Calculated properties

Task: estimate the HSE06 result for VMg2O3 (C2/m) (temperature: 300) (remark: without scattering by spins).
Answer: κph at 300 K along the most thermally conductive direction, from the BTE at the HSE06 level 25.58 W m⁻¹ K⁻¹, orientation-averaged phonon thermal conductivity at 300 K excluding phonon-isotope scattering (BTE with the HSE06 hybrid functional) 24.32 W m⁻¹ K⁻¹, aa component of the lattice thermal conductivity tensor at 300 K (phonon Boltzmann equation, DFT-HSE06) 24.99 W m⁻¹ K⁻¹, κph,b (300 K, HSE06 BTE) 21.04 W m⁻¹ K⁻¹ and phonon thermal conductivity along c at 300 K from Boltzmann transport calculations with the HSE06 hybrid functional 24.87 W m⁻¹ K⁻¹